First-principles data

compound	space group	system	theory	remark	result	expt.
Pt2Te3	R-3	-	r²SCAN	-	bulk modulus 58 GPa	-
SrBS₂	C2/m	-	r²SCAN	-	mean atomic volume 22.9 Å³/atom	-
Ag₁₆PbMg₇Ge₈Se₃₂	P1	(11̄0) surface plane	r²SCAN	-	E_surf 0.38 J/m²	-
ZnWO4	P2/c	-	r²SCAN	-	stabilisation energy of the self-trapped hole relative to the delocalised hole 0.41 eV; self-trapped hole (STH) level above Ev 1.49 eV	-
orthorhombic GeSe	-	-	r²SCAN	-	crystallographic density Dx 5.08 g/cm3; formation energy with respect to competing phases 36 meV/atom; cohesive energy 3.41 eV atom⁻¹	density = 5.6 g/cm³, cohesive energy = 642 kJ/mol, or 3.33 eV per atom (heats of formation)
NiWN₂	P6₃/mmc	(101̄4) surface plane	r²SCAN	-	WF 4.99 eV	-
BeCdSn₂P₄	I4̄	H interstitial	r2SCAN, against HSE06's band edges	-	position of the defect's donor level below E_CBM 0.55 eV; deepest defect energy level (above the VBM or below the CBM, whichever is closer) 0.55 eV; acceptor energy level EA measured from the top of the valence band 1.04 eV; formation energy of interstitial H⁺ with the Fermi level at the valence band maximum 0.80 eV	-
Nb₂RuPt	P4/mmm	(111) surface plane, sites: 2	RPA, on RPBE's structures	-	adsorption energy of CO in the random phase approximation -1.70 eV	-
BaSrOTe	P4/nmm	-	r²SCAN	-	formation enthalpy -2.50 eV atom⁻¹	-
La₁₆TbIr₁₅O₄₈	P1	-	r2SCANh	-	crystallographic density Dx 9.76 g/cm3; formation energy with respect to competing phases 66 meV/atom	-
SbAsTe3	C2/m	-	r2SCAN+rVV10	-	bulk modulus 25 GPa	-
TiSb2	Pnnm	-	r2SCAN+rVV10	-	crystallographic density Dx 7.34 g/cm3; formation energy with respect to competing phases 39 meV/atom; cohesive energy 3.91 eV atom⁻¹; density of states at the Fermi level 0.27 per eV per atom	-
HfPbBi	Fddd	-	r²SCAN	-	net magnetic moment μ 0.00 Bohr magnetons per atom	-
InCl	P4/nmm	(001) surface plane	r2SCAN+rVV10	-	VBM depth below vacuum 5.32 eV	-
BaPdSnSe4	I4/mcm	-	r²SCAN	-	mean atomic volume 31.1 Å³/atom	-
Rh₂AgSn	Fm3̄m	-	r²SCAN	-	formation enthalpy -0.25 eV atom⁻¹	-
Mg₂NiCuZn₂	C2/m	(110) surface plane	r²SCAN	on (110), next to Mg and Zn	kinetic barrier to dissociative adsorption of H₂ gas with the r2SCAN meta-GGA 0.37 eV; r²SCAN transition state energy for dissociative chemisorption of H₂ 0.37 eV; adsorption energy ΔE_ads of H₂ dissociated into neighboring fragments, calculated with r2SCAN -0.58 eV	-
Na7Li	P4/mmm	-	r²SCAN	-	net magnetic moment μ 0.00 Bohr magnetons per atom	-
CuMoO₄	P2₁/m	-	HSE06	-	calculated direct band gap 3.75 eV; calculated Eg (with SOC) 3.70 eV	-
Y4HfN5	I4/m	-	r²SCAN	-	crystallographic density Dx 7.23 g/cm3; formation energy with respect to competing phases 13 meV/atom; cohesive energy 6.66 eV atom⁻¹; density of states at the Fermi level 0.14 per eV per atom	-
SrCa(O2)2	C2	-	r²SCAN	-	shear modulus 45 GPa; tensile modulus 116 GPa	-
D019 WCo3	P63/mmc	(0001) surface	r²SCAN	on (0001), N next to Co and W, H to Co	r²SCAN barrier height ΔE‡ for dissociating adsorbed NH₃ 1.04 eV; r²SCAN transition state energy for dissociative chemisorption of NH₃ -0.05 eV	-
HfNi₂Zn₃	P6/mmm	-	r²SCAN	-	bulk modulus 154 GPa	-
Li₄P₂Se₆	P3̄1m	-	HSE06	-	calculated band gap 2.40 eV	-